First-principles data

Task: estimate the r²SCAN+U result for CaCoLaNbO6 [Pc].
Answer: volume 12 Å³/atom

Q: What does r²SCAN+rVV10 give for the (111) surface of SrB4O7 [Pmn21]?
A: The surface energy is 1.4 J/m2.

Task: estimate the anisotropic Eliashberg theory in r²SCAN result for dinickel silicide (Ni2Si) [I4/mmm].
Answer: superconducting temperature by anisotropic Eliashberg theory in r2SCAN, with any correction for spin-orbit coupling 0.0 K

Q: What does r2SCAN give for KO8Ta3 [P21/c]?
A: The calculated least direct gap is 4.04 eV.